Crystal & Functional & Remark & Result \\
\hline
CdP2(100) [Pna2_1] with a SrCO3(100) [Pnma] overlayer & r2SCAN+rVV10 with HSE06 band edges & - & valence offset (film less substrate) -2.82 eV; conduction offset (film less substrate) 1.46 eV \\
PbS(100) [Fm-3m] on top of IrAs3(100) [Im-3] & r2SCAN+rVV10 & - & work of separation 0.53 J/m²; shortest distance across 2.33 Å; interface dipole -0.62 eV \\
P31c Si3N4(10-10) on Pnna BiTaO4(010) & r2SCAN+rVV10 with HSE06 band edges & - & valence offset (film less substrate) 0.73 eV; conduction offset (film less substrate) 2.66 eV \\
ZrNi on ZnO(0001) & r²SCAN & - & interface energy -3.57 J/m² \\
crystalline NbScC2/HfO2 gate stack, interfacial oxygen 2 nm⁻² & r²SCAN & a learned potential made the glass; this method failed its lab check & effective work function 3.468 eV \\
Ta(110) coating on LiTaO3(10−10) & r2SCAN+rVV10 & this method failed a lab check: a work of adhesion's change between two substrates & work of separation 2.23 J/m²; work of adhesion (at most twice the metal's surface energy) 2.23 J/m²; contact angle 103 degrees \\
La(0001) [P6_3/mmc] on top of RbTbSe2(0001) [R-3m] & r2SCAN+rVV10 & - & shortest distance across 4.15 Å; interface dipole 1.57 eV \\
Ge(110) covered by PdCu3 & r²SCAN & - & interface energy 0.64 J/m² \\